| formula | system | method | remark | net Rh growth per cycle at 400 °C [atoms/nm²] |
|---|---|---|---|---|
| thermal ALD cycle [RhCl(PF3)2]2/purge/(CH3)3CNH2/purge for Rh growth on Rh(111) | doses: 10 Pa for 2 s then 100 Pa for 10 s, with 5 s purges | a mean-field microkinetic model on optB88-vdW//rev-vdW-DF2 (worse than guessing on published processes) | this model missed its lab check; unlimited, CVD-like growth from an endless supply of gas, with solid C favoured; not yet steady | 0.23 |